First-principles data

We ran PBEsol on rescaled r²SCAN geometries on a free-standing (0001) slab, 1.78 nm thick, of rhenium in P6_3/mmc (8-layer slab) (remark: not checked against measurements) and found that its excess energy over the bulk crystal (0 K) is 0.301 eV/atom and its excess energy per nominal surface area (0 K) is 2.95 J/m².